[HISS] VRb₂Cl₄Br₂ [I4/mmm], (100) face, t_film = 10.6 Å: computed band gap = 2.58 eV
[r2SCAN meta-GGA] Ca-Ni-Ga compound CaNiGa₄ [Pmma], neutral missing Ga atom (VGa) (next to 2 Ca, 8 Ga and 2 Ni), 24-atom supercell, referenced to the pure elements (remark: doubtful: it includes the strain energy of another functional's geometry): formation energy = 0.07 eV